Relaxed structures from a DFT study of S on P's site at the In core of the Lomer edge dislocation in InP (F-43m)

They can include metastable forms and reference structures, such as a clean host or a free molecule. Learned potentials proposed many of the starting structures, and made any amorphous part.

The defect in the dipole's cell (In280P279S, charge +1), relaxed in r2SCAN:
560
Lattice="20.6708 -20.9767 -2.0937 20.6722 20.9767 2.0832 0 0 16.707" pbc="T T T"
In 20.702 -18.763 -0.021
P 22.868 -17.27 0.012
P 18.732 -17.209 -0.004
In 21.263 -12.77 -0.006
In 25.398 -12.794 -0.01
In 17.206 -12.642 -0.004
In 13.129 -12.441 -0.003
P 23.347 -11.261 -0.006
P 27.556 -11.346 -0.008
P 19.284 -11.202 -0.004
P 11.02 -11.089 -0.002
P 15.231 -11.094 -0.004
In 8.946 -6.907 0.002
In 13.091 -6.912 -0.002
In 17.189 -6.831 -0.003
In 21.202 -6.74 -0.006
In 25.358 -6.735 -0.007
In 29.581 -6.652 -0.008
In 33.8 -6.655 -0.009
P 11.019 -5.53 -0.002
P 6.924 -5.42 0.004
P 15.111 -5.432 -0.002
P 19.127 -5.229 -0.005
P 23.239 -5.226 -0.006
P 27.416 -5.176 -0.007
P 35.969 -5.178 -0.01
P 31.693 -5.062 -0.008
In 9.663 -1.224 -0.008
In 12.401 -1.228 -0.004
In 1.563 -0.758 -0.014
In 5.752 -0.844 -0.014
In 16.328 -0.85 -0.005
In 20.481 -0.768 -0.005
In 24.69 -0.735 -0.006
In 38.69 -0.738 -0.013
In 28.97 -0.647 -0.008
In 34.413 -0.647 -0.009
In 4.249 2.238 2.019
P 20.221 -20.188 2.083
In 23.132 -15.765 2.083
In 19.001 -15.74 2.083
P 25.285 -14.303 2.082
P 21.111 -14.25 2.083
P 17.118 -14.079 2.084
In 19.297 -9.753 2.084
In 23.364 -9.757 2.082
In 27.548 -9.794 2.081
In 11.019 -9.685 2.086
In 15.216 -9.689 2.085
P 8.917 -8.316 2.087
P 13.12 -8.319 2.085
P 17.272 -8.253 2.085
P 25.452 -8.256 2.082
P 21.315 -8.219 2.083
P 29.622 -8.207 2.081
In 11.016 -4.124 2.086
In 7.056 -4.001 2.092
In 14.98 -4.015 2.087
In 18.9 -3.766 2.083
In 23.018 -3.739 2.082
In 27.263 -3.662 2.081
In 36.112 -3.668 2.079
In 31.687 -3.512 2.08
P 9.066 -2.566 2.084
P 12.968 -2.576 2.088
P 16.79 -2.281 2.084
P 5.237 -2.248 2.089
P 20.883 -2.222 2.083
P 25.049 -2.207 2.082
P 38.334 -2.21 2.076
P 29.365 -2.116 2.081
P 34.018 -2.116 2.079
In 8.534 2.009 2.075
In 13.553 2.002 2.084
In 17.839 2.179 2.083
In 22.017 2.212 2.083
In 26.108 2.251 2.082
In 37.281 2.254 2.075
In 29.92 2.762 2.081
In 33.471 2.763 2.079
P 11.026 3.208 2.086
P 6.486 3.619 2.091
P 15.59 3.61 2.084
P 19.859 3.716 2.083
P 23.99 3.766 2.083
P 27.813 4.074 2.081
P 35.578 4.077 2.079
P 31.696 4.476 2.08
In 8.946 8.015 2.084
In 13.101 8.007 2.085
In 17.321 8.17 2.084
In 21.456 8.2 2.083
In 25.51 8.33 2.082
In 29.585 8.532 2.081
P 11.025 9.606 2.085
P 15.162 9.625 2.084
P 19.37 9.712 2.083
P 23.434 9.774 2.082
P 27.484 9.881 2.081
In 25.531 14.141 2.08
In 17.351 14.232 2.082
In 21.516 14.231 2.083
P 19.475 15.742 2.074
P 23.593 15.747 2.079
P 21.831 18.724 4.134
In 20.702 -18.763 4.187
P 22.869 -17.271 4.153
P 18.732 -17.21 4.171
In 21.263 -12.77 4.172
In 25.398 -12.794 4.174
In 17.206 -12.643 4.173
In 13.129 -12.441 4.173
P 23.347 -11.261 4.171
P 27.556 -11.346 4.17
P 19.284 -11.202 4.172
P 11.02 -11.089 4.174
P 15.231 -11.094 4.173
In 8.946 -6.91 4.175
In 13.091 -6.913 4.173
In 17.189 -6.831 4.173
In 21.202 -6.74 4.171
In 25.357 -6.735 4.17
In 29.581 -6.652 4.169
In 33.799 -6.656 4.168
P 11.017 -5.531 4.174
P 6.924 -5.424 4.174
P 15.111 -5.433 4.174
P 19.127 -5.228 4.172
P 23.239 -5.226 4.171
P 27.416 -5.176 4.17
P 35.968 -5.179 4.168
P 31.692 -5.062 4.169
In 9.648 -1.222 4.174
In 12.392 -1.223 4.174
In 1.406 -0.885 4.176
In 5.774 -0.863 4.175
In 16.326 -0.85 4.173
In 20.481 -0.768 4.172
In 24.69 -0.735 4.171
In 38.675 -0.744 4.167
In 28.97 -0.646 4.17
In 34.41 -0.648 4.168
P 7.928 0.635 4.175
P 14.111 0.614 4.173
P 18.294 0.735 4.172
S 3.742 0.752 4.176
P 22.488 0.767 4.171
P 26.704 0.828 4.17
P 36.683 0.835 4.167
P 30.579 1.378 4.169
P 32.812 1.381 4.169
In 11.026 4.805 4.174
In 6.661 5.126 4.175
In 15.395 5.101 4.173
In 19.595 5.19 4.172
In 23.716 5.232 4.171
In 27.699 5.509 4.169
In 35.689 5.512 4.168
In 31.694 5.831 4.169
P 8.926 6.447 4.174
P 13.126 6.44 4.173
P 17.437 6.663 4.172
P 21.607 6.725 4.171
P 25.599 6.897 4.17
P 29.589 7.139 4.169
P 33.799 7.142 4.168
In 11.022 11.168 4.174
In 15.165 11.174 4.173
In 19.351 11.211 4.172
In 23.421 11.218 4.17
In 27.499 11.282 4.17
P 17.262 12.715 4.171
P 25.443 12.722 4.169
P 13.094 12.768 4.173
P 21.402 12.754 4.17
In 19.673 17.213 4.165
In 23.827 17.192 4.173
P 20.227 -20.209 6.265
In 23.13 -15.786 6.259
In 19 -15.741 6.261
P 21.115 -14.258 6.254
P 25.282 -14.313 6.257
P 17.118 -14.079 6.26
In 19.297 -9.754 6.261
In 23.364 -9.758 6.26
In 27.548 -9.795 6.26
In 11.019 -9.685 6.262
In 15.217 -9.689 6.261
P 8.917 -8.316 6.262
P 13.12 -8.319 6.261
P 17.273 -8.254 6.261
P 25.452 -8.256 6.259
P 21.315 -8.22 6.26
P 29.622 -8.207 6.258
In 11.016 -4.124 6.262
In 7.056 -4.001 6.257
In 14.98 -4.015 6.261
In 18.9 -3.766 6.26
In 23.018 -3.739 6.26
In 27.263 -3.663 6.258
In 36.112 -3.668 6.257
In 31.687 -3.512 6.258
P 9.066 -2.566 6.264
P 12.968 -2.577 6.26
P 16.79 -2.281 6.261
P 5.237 -2.248 6.261
P 20.883 -2.222 6.26
P 25.049 -2.207 6.259
P 38.334 -2.21 6.258
P 29.365 -2.116 6.258
P 34.018 -2.116 6.257
In 8.534 2.009 6.275
In 13.553 2.002 6.263
In 4.249 2.237 6.333
In 17.839 2.179 6.261
In 22.017 2.212 6.26
In 26.108 2.251 6.259
In 37.281 2.254 6.258
In 29.92 2.762 6.257
In 33.471 2.763 6.258
P 11.026 3.208 6.262
P 6.486 3.619 6.259
P 15.59 3.611 6.261
P 19.859 3.716 6.26
P 23.99 3.766 6.259
P 27.813 4.074 6.258
P 35.579 4.076 6.257
P 31.696 4.476 6.257
In 8.946 8.015 6.264
In 13.101 8.007 6.262
In 17.321 8.17 6.261
In 21.456 8.199 6.26
In 25.51 8.329 6.258
In 29.585 8.532 6.258
P 11.025 9.606 6.263
P 15.162 9.625 6.261
P 19.37 9.712 6.261
P 23.433 9.774 6.259
P 27.483 9.88 6.258
In 25.531 14.137 6.258
In 17.349 14.23 6.261
In 21.51 14.225 6.26
P 19.473 15.741 6.26
P 23.588 15.741 6.259
P 22.863 -17.263 8.346
P 18.727 -17.209 8.349
In 21.265 -12.778 8.346
In 25.396 -12.802 8.348
In 17.206 -12.643 8.349
In 13.129 -12.441 8.35
P 23.347 -11.265 8.346
P 27.554 -11.349 8.346
P 19.286 -11.206 8.347
P 11.02 -11.089 8.35
P 15.232 -11.095 8.349
In 8.946 -6.907 8.347
In 13.092 -6.912 8.349
In 17.189 -6.832 8.349
In 21.202 -6.741 8.348
In 25.358 -6.736 8.347
In 29.581 -6.653 8.346
In 33.8 -6.655 8.346
P 11.019 -5.53 8.35
P 6.924 -5.42 8.345
P 15.111 -5.433 8.349
P 19.128 -5.229 8.349
P 23.239 -5.226 8.348
P 27.416 -5.176 8.347
P 35.969 -5.179 8.346
P 31.693 -5.062 8.346
In 20.481 -0.768 8.349
In 24.69 -0.735 8.348
In 38.69 -0.738 8.347
In 28.97 -0.646 8.346
In 34.413 -0.647 8.345
P 3.768 0.727 8.348
P 18.296 0.735 8.349
P 22.489 0.767 8.348
P 26.704 0.829 8.347
P 36.685 0.831 8.344
P 30.578 1.378 8.346
P 32.811 1.38 8.346
In 19.595 5.19 8.349
In 23.716 5.232 8.348
In 27.699 5.509 8.346
In 35.689 5.512 8.345
In 31.694 5.831 8.346
P 17.438 6.663 8.349
P 21.607 6.725 8.348
P 25.599 6.897 8.347
P 29.589 7.14 8.346
P 33.798 7.142 8.345
In 19.351 11.211 8.349
In 23.421 11.218 8.347
In 27.499 11.282 8.347
P 25.443 12.722 8.348
P 21.402 12.754 8.35
In 23.827 17.192 8.346
In 20.701 -18.758 8.354
In 9.663 -1.224 8.355
In 12.401 -1.227 8.352
In 1.563 -0.758 8.367
In 5.752 -0.844 8.365
In 16.328 -0.85 8.35
P 7.948 0.624 8.357
P 14.115 0.615 8.351
In 11.026 4.804 8.354
In 6.659 5.114 8.363
In 15.395 5.101 8.35
P 8.924 6.444 8.351
P 13.126 6.44 8.35
In 11.022 11.168 8.351
In 15.165 11.174 8.35
P 17.262 12.715 8.351
P 13.094 12.768 8.351
In 19.673 17.213 8.355
P 21.831 18.724 8.385
P 20.231 -20.21 10.437
In 23.126 -15.783 10.436
In 18.999 -15.74 10.437
P 21.112 -14.254 10.436
P 25.282 -14.313 10.435
P 17.116 -14.078 10.438
In 19.299 -9.758 10.437
In 23.364 -9.761 10.436
In 27.548 -9.797 10.435
In 11.019 -9.683 10.437
In 15.217 -9.69 10.437
P 8.918 -8.314 10.436
P 13.121 -8.319 10.437
P 17.275 -8.256 10.437
P 25.452 -8.258 10.435
P 21.315 -8.222 10.436
P 29.622 -8.208 10.434
In 11.023 -4.125 10.44
In 7.068 -4.016 10.441
In 14.985 -4.017 10.439
In 18.902 -3.766 10.437
In 23.019 -3.739 10.436
In 27.264 -3.663 10.435
In 36.119 -3.665 10.434
In 31.69 -3.511 10.434
P 9.072 -2.573 10.44
P 12.975 -2.578 10.44
P 5.259 -2.276 10.442
P 16.793 -2.281 10.438
P 20.885 -2.222 10.437
P 25.05 -2.207 10.436
P 38.338 -2.208 10.434
P 29.366 -2.116 10.435
P 34.02 -2.116 10.433
In 8.521 2.015 10.446
In 13.55 2.005 10.439
In 4.221 2.19 10.446
In 17.839 2.179 10.437
In 22.017 2.212 10.436
In 26.107 2.251 10.436
In 37.279 2.254 10.433
In 29.919 2.762 10.434
In 33.469 2.763 10.435
P 11.027 3.209 10.44
P 6.467 3.611 10.441
P 15.59 3.61 10.438
P 19.859 3.716 10.437
P 23.99 3.766 10.436
P 27.812 4.074 10.435
P 35.576 4.076 10.434
P 31.694 4.476 10.434
In 8.945 8.012 10.441
In 13.102 8.007 10.439
In 17.321 8.17 10.438
In 21.456 8.2 10.437
In 25.51 8.33 10.435
In 29.585 8.532 10.434
P 11.024 9.604 10.439
P 15.162 9.625 10.439
P 19.37 9.712 10.438
P 23.434 9.774 10.436
P 27.484 9.881 10.435
In 25.531 14.141 10.436
In 17.351 14.232 10.44
In 21.516 14.231 10.437
P 19.475 15.742 10.446
P 23.593 15.747 10.439
In 20.7 -18.758 12.519
P 22.863 -17.263 12.526
P 18.727 -17.209 12.525
In 21.264 -12.778 12.527
In 25.396 -12.801 12.522
In 17.206 -12.643 12.526
In 13.128 -12.439 12.527
P 23.347 -11.265 12.525
P 27.554 -11.349 12.524
P 19.286 -11.206 12.528
P 11.019 -11.085 12.528
P 15.231 -11.094 12.527
In 8.952 -6.915 12.528
In 13.094 -6.914 12.527
In 17.192 -6.833 12.525
In 21.203 -6.741 12.524
In 25.358 -6.736 12.523
In 29.582 -6.652 12.522
In 33.802 -6.654 12.522
P 11.022 -5.533 12.527
P 6.932 -5.432 12.528
P 15.114 -5.435 12.527
P 19.129 -5.229 12.525
P 23.24 -5.226 12.524
P 27.417 -5.176 12.523
P 35.97 -5.177 12.521
P 31.693 -5.062 12.522
In 9.661 -1.223 12.527
In 12.399 -1.226 12.528
In 1.57 -0.764 12.53
In 5.738 -0.842 12.529
In 16.327 -0.849 12.526
In 20.482 -0.768 12.525
In 24.69 -0.735 12.524
In 38.695 -0.734 12.52
In 28.97 -0.647 12.523
In 34.414 -0.647 12.522
P 7.943 0.621 12.528
P 14.115 0.615 12.527
P 3.76 0.735 12.53
P 18.296 0.735 12.525
P 22.489 0.767 12.525
P 26.704 0.828 12.524
P 36.684 0.83 12.521
P 30.578 1.378 12.523
P 32.811 1.379 12.522
In 11.027 4.806 12.527
In 6.657 5.109 12.529
In 15.396 5.102 12.527
In 19.596 5.19 12.525
In 23.717 5.232 12.525
In 27.699 5.509 12.523
In 35.687 5.513 12.522
In 31.694 5.831 12.522
P 8.923 6.443 12.528
P 13.127 6.441 12.527
P 17.438 6.663 12.526
P 21.608 6.725 12.525
P 25.599 6.897 12.524
P 29.589 7.14 12.523
P 33.797 7.143 12.522
In 11.022 11.168 12.528
In 15.166 11.175 12.527
In 19.354 11.214 12.526
In 23.421 11.22 12.524
In 27.5 11.284 12.523
P 17.264 12.716 12.529
P 25.444 12.723 12.524
P 13.094 12.768 12.527
P 21.403 12.757 12.526
In 19.697 17.238 12.528
In 23.823 17.212 12.526
P 21.838 18.755 12.527
P 20.227 -20.209 14.608
In 23.129 -15.786 14.613
In 18.999 -15.741 14.612
P 21.115 -14.258 14.619
P 25.282 -14.313 14.614
P 17.118 -14.078 14.615
In 19.297 -9.754 14.614
In 23.364 -9.758 14.611
In 27.549 -9.795 14.61
In 11.019 -9.683 14.618
In 15.217 -9.689 14.615
P 8.918 -8.314 14.621
P 13.121 -8.318 14.616
P 17.273 -8.253 14.615
P 25.453 -8.256 14.612
P 21.315 -8.22 14.613
P 29.623 -8.207 14.611
In 11.023 -4.125 14.615
In 7.068 -4.016 14.615
In 14.985 -4.018 14.615
In 18.902 -3.766 14.613
In 23.019 -3.739 14.612
In 27.264 -3.663 14.611
In 36.119 -3.665 14.609
In 31.69 -3.511 14.61
P 9.072 -2.573 14.614
P 12.975 -2.579 14.615
P 5.259 -2.276 14.616
P 16.793 -2.281 14.614
P 20.885 -2.222 14.613
P 25.05 -2.207 14.612
P 38.338 -2.208 14.607
P 29.366 -2.116 14.611
P 34.02 -2.117 14.61
In 8.521 2.015 14.611
In 13.55 2.005 14.614
In 4.221 2.19 14.613
In 17.839 2.179 14.614
In 22.017 2.212 14.613
In 26.108 2.251 14.612
In 37.279 2.254 14.608
In 29.919 2.761 14.611
In 33.469 2.763 14.61
P 11.027 3.208 14.615
P 6.467 3.611 14.616
P 15.59 3.61 14.615
P 19.86 3.716 14.614
P 23.99 3.766 14.613
P 27.812 4.074 14.611
P 35.576 4.076 14.61
P 31.694 4.476 14.611
In 8.945 8.012 14.615
In 13.102 8.007 14.615
In 17.322 8.171 14.614
In 21.457 8.2 14.613
In 25.511 8.331 14.612
In 29.586 8.533 14.611
P 11.024 9.604 14.616
P 15.162 9.625 14.615
P 19.371 9.713 14.614
P 23.434 9.775 14.612
P 27.485 9.882 14.612
In 25.529 14.144 14.612
In 17.357 14.238 14.615
In 21.516 14.235 14.613
P 19.479 15.751 14.614
P 23.592 15.75 14.613
P 7.948 0.624 16.7
P 14.115 0.614 16.702
P 3.767 0.727 16.711
P 18.296 0.735 16.702
P 22.489 0.767 16.701
P 26.704 0.828 16.701
P 36.684 0.83 16.697
P 30.578 1.378 16.699
P 32.811 1.38 16.699
In 11.026 4.804 16.701
In 6.659 5.114 16.694
In 15.395 5.101 16.702
In 19.596 5.19 16.702
In 23.717 5.232 16.701
In 27.699 5.509 16.7
In 35.688 5.513 16.698
In 31.694 5.831 16.699
P 8.924 6.444 16.706
P 13.126 6.44 16.704
P 17.438 6.663 16.703
P 21.608 6.725 16.702
P 25.599 6.897 16.7
P 29.589 7.14 16.699
P 33.798 7.143 16.698
In 11.022 11.169 16.704
In 15.166 11.175 16.703
In 19.354 11.214 16.702
In 23.421 11.22 16.701
In 27.5 11.284 16.7
P 17.264 12.716 16.701
P 25.444 12.723 16.7
P 13.094 12.768 16.703
P 21.403 12.757 16.701
In 19.697 17.238 16.7
In 23.823 17.212 16.7
P 21.838 18.755 16.699
